Calculated properties

1. NaNiTl₂F₆ (sodium nickel thallium fluoride) in I4/mmm, in the unit cell of NaPdTl₂F₆: DFT-HSE06 calculated bandgap 1.75 eV